Calculated properties

GGA-PBEsol gives substitutional Si at the Ni site of the Σ5 (210)[001] symmetric tilt grain boundary in CsCl-type NiAl (one solute atom per 0.73 nm²) (remark: not checked against measurements) a ΔE_seg for the lowest-energy segregation site, bulk NiAl substitutional reference (negative = attractive) of -1.29 eV.